DFT results

Calculations on the thermal ALD process for Mo3Si with Mo(CO)6 as the first precursor and SiH3CH3 as the second reactant on Si-terminated Mo3Si(110) (doses: 10 Pa for 2 s then 100 Pa for 10 s, with 5 s purges) with a mean-field microkinetic model on optB88-vdW//rev-vdW-DF2 (worse than guessing on published processes) (remark: this model missed its lab check; growth from the precursor alone may be false; the model has no sink for the precursor's carbon, so any that stays limits growth; saturation is unsure, as dense layers rebuild the surface; no growth of Mo3Si, with solid C favoured; that may be false, as this functional puts deposition too far uphill; not yet steady) yield a net Mo deposition per ALD cycle at 100 °C of 0.00 atoms/nm², a net Si deposition per ALD cycle at 100 °C of 0.00 atoms/nm², a net Mo deposition per ALD cycle at 200 °C of 0.00 atoms/nm² and a net Si deposition per ALD cycle at 200 °C of 0.00 atoms/nm².
With a mean-field microkinetic model on RPBE//rev-vdW-DF2 (worse than guessing on published processes), we obtain for AB-type thermal ALD of Mo on Mo(321) (A = MoH2Cp2, B = HCOOH) (doses: 10 Pa for 2 s then 100 Pa for 10 s, with 5 s purges) (remark: this model missed its lab check; every site acts as a step edge in the model; the precursor already loosens a ligand as it lands; the model has no sink for the precursor's carbon, so any that stays limits growth; saturation is unsure, as dense layers rebuild the surface; no growth of Mo, with solid C favoured; that may be false, as this functional puts deposition too far uphill) a net Mo deposition per ALD cycle at 200 °C of 0.00 atoms/nm², a net Mo deposition per ALD cycle at 300 °C of 0.00 atoms/nm² and a net Mo deposition per ALD cycle at 400 °C of 0.00 atoms/nm².
With a mean-field microkinetic model on r2SCAN+rVV10//rev-vdW-DF2 (worse than guessing on published processes), we obtain for MoSi2 growth on Si-terminated h-MoSi2(10-11) by thermal ALD with sequential MoF5 and Si2H6 pulses (doses: 10 Pa for 2 s then 100 Pa for 10 s, with 5 s purges) (remark: this model missed its lab check; some by-products' volatility is assumed; saturation is unsure, as dense layers rebuild the surface; self-limited growth; the amount may depend on the film's assumed reach; the outcome rests on a by-product's vapour pressure, which is very unsure) a net Mo deposition per ALD cycle at 200 °C of 11 atoms/nm² and a net Si deposition per ALD cycle at 200 °C of 22 atoms/nm².